Within Boltzmann equation in PET-MAD (on a structure that the potential relaxed and DFT didn't), Na2TlLuO4 [P2/m] (temperature: 300) is found to have a phonon mean free path at which the normalized cumulative κ_L reaches 0.5 (BTE with an MLFF, T = 300 K) of 24.1 nm.
Within Boltzmann equation in PET-MAD (on a structure that the potential relaxed and DFT didn't), LiCaN [Pnma] (temperature: 300) is found to have a phonon mean free path at which the normalized cumulative κ_L reaches 0.5 (BTE with an MLFF, T = 300 K) of 22.6 nm.
Within Boltzmann equation in PET-MAD (on a structure that the potential relaxed and DFT didn't), PdSeS [Pca21] (temperature: 300) is found to have a phonon mean free path at which the normalized cumulative κ_L reaches 0.5 (BTE with an MLFF, T = 300 K) of 32.9 nm.
Within Boltzmann equation in PET-MAD (on a structure that the potential relaxed and DFT didn't), BaPdS2 [Cmcm] (temperature: 300) is found to have a phonon mean free path at which the normalized cumulative κ_L reaches 0.5 (BTE with an MLFF, T = 300 K) of 9.6 nm.
BaZn2P2 [P-3m1] (temperature: 300, grain: 50) was studied in Boltzmann equation in PET-MAD (on a structure that the potential relaxed and DFT didn't), where its phonon mean free path at which the normalized cumulative κ_L reaches 0.5 (BTE with an MLFF, T = 300 K) equals 43.2 nm and its orientationally averaged lattice thermal conductivity κ_lat with grain-boundary scattering (d = 50 nm, T = 300 K, ML potential, BTE) equals 3.5 W m-1 K-1.
Within Boltzmann equation in PET-MAD (on a structure that the potential relaxed and DFT didn't), Ti2GeO6 [C2/m] (temperature: 300) is found to have a phonon mean free path at which the normalized cumulative κ_L reaches 0.5 (BTE with an MLFF, T = 300 K) of 30.2 nm.
AuInS2 [R-3m] (temperature: 300) was studied in Boltzmann equation in PET-MAD (on a structure that the potential relaxed and DFT didn't), where its phonon mean free path at which the normalized cumulative κ_L reaches 0.5 (BTE with an MLFF, T = 300 K) equals 48.6 nm.
BiRhO3 [R3c] (temperature: 300) was studied in Boltzmann equation in PET-MAD (on a structure that the potential relaxed and DFT didn't), where its phonon mean free path at which the normalized cumulative κ_L reaches 0.5 (BTE with an MLFF, T = 300 K) equals 80.8 nm.
bismuth(III) telluride (Bi2Te3) [C2/m] (temperature: 300) was studied in Boltzmann equation in PET-OMAD (on a structure that the potential relaxed and DFT didn't), where its phonon mean free path at which the normalized cumulative κ_L reaches 0.5 (BTE with an MLFF, T = 300 K) equals 15.2 nm.
Within Boltzmann equation in PET-OMat (on a structure that the potential relaxed and DFT didn't), CeTh2O4Se2 [I4mm] (temperature: 300) is found to have a phonon mean free path at which the normalized cumulative κ_L reaches 0.5 (BTE with an MLFF, T = 300 K) of 20.8 nm.
Within Boltzmann equation in PET-MAD (on a structure that the potential relaxed and DFT didn't), Pb2RhTaO6 [R-3] (temperature: 300) is found to have a phonon mean free path at which the normalized cumulative κ_L reaches 0.5 (BTE with an MLFF, T = 300 K) of 1.5 nm.